Computed values

GGA-PBEsol predicts that PtGaS in P2_1 (remark: without LO-TO splitting) has an ω_max(Γ) of 369 cm-1.
optPBE-vdW gives a neutral S interstitial in TaW3S2Se6 in P-6m2 (48-atom cell, from the pure elements) (remark: doubtful: it includes the strain energy of another functional's geometry) a defect formation energy of 2.1 eV.
r²SCAN predicts that a Ga substitutional on Mg (GaMg) (site 3 of 3) in Mg5Ag6Al in C2/m (1 of 10 replaced) has a lattice parameter a of 8.046 angstrom, a unit-cell edge length b of 13.74 angstrom, a unit cell dimension c of 4.590 angstrom, an average of the 14 shortest interatomic distances from the doping site of 3.016 angstrom and a change in average atomic volume of -0.977 %.
r²SCAN predicts that a neutral Sb self-interstitial (Sb_i) in Ca8Sb5P in I-4 (supercell of 28 atoms) has a DOS near EF (about ±0.4 eV) of 0.392 states/eV per atom.
r²SCAN predicts that a neutral C vacancy defect (VC) (site 2 of 5) in TaNbC2 in P-1 (supercell of 32 atoms) has a DOS near EF (about ±0.4 eV) of 0.339 states/eV per atom.
r²SCAN gives a (100)-oriented surface of AgAl8 in I4/mmm (film thickness 12.8 Å) a specific surface energy of 1.1 J m⁻².
rVV10 gives Se substituting for S in 1T-NbS2 in P-3m1 (1 in 18) a DOS near EF (about ±0.4 eV) of 0.554 states/eV per atom.
r2SCAN+SOC gives a (11-20)-oriented surface of Pt2SnBi in P-6m2 (film thickness 6.4 Å) a DOS near EF (about ±0.2 eV) of 0.497 states/eV per atom.